Simulation summary

When atomic Si adsorbed on Mo(110) precovered with 10.7 F per nm² (1.12 nm² cell) is calculated with rev-vdW-DF2 (remark: the layer rearranges into a higher form than its reference, and a lower one may exist; the layer has a lower arrangement that the search missed), the shortest Si-Mo distance (adsorbate Si, surface Mo) is 2.43 angstrom.
When adsorbed SiHF3 on the Mo–Si-terminated t-MoSi2(110) surface (t = tetragonal) is calculated with rev-vdW-DF2, the shortest Si-Mo distance (adsorbate Si, surface Mo) is 2.52 angstrom, the shortest H-Mo distance (adsorbate H, surface Mo) is 1.75 angstrom, the length of the longest F-Si bond within the adsorbed species is 1.63 angstrom and the Si–H bond length in the adsorbate is 1.87 angstrom.
We ran rev-vdW-DF2 on Si3H8 adsorbed on the Si-terminated Mo3Si(110) surface and found that its shortest Si-Mo distance (adsorbate Si, surface Mo) is 2.65 angstrom, its shortest H-Mo distance (adsorbate H, surface Mo) is 1.80 angstrom, its shortest Si-Si bond length at the adsorbate/surface interface is 2.75 angstrom, its length of the longest Si-H bond within the adsorbed species is 1.72 angstrom and its longest intra-adsorbate Si-Si bond length is 2.38 angstrom.